A surface Ge atom (bonded to 3 Ge, and to Cl of the adsorbate; 0.6 Å below the adsorbate-free surface's top heavy atom) beside intact adsorbed TiCl4 on bare Ge(100), with buckled dimers (p(2×2)) (coverage 0.78 per nm²) was studied in HSE06 ΔSCF on r2SCAN+rVV10 geometries (remark: its lab check passed, but had no case like this; a 3p hole stands in for the 3d one), where its Ge 3d5/2 core ionization energy (relative to the vacuum level of the surface with no adsorbate, calibrated using one experimental peak) equals 34.32 eV and its Ge 3d5/2 BE shift from the substrate signal equals 0.50 eV.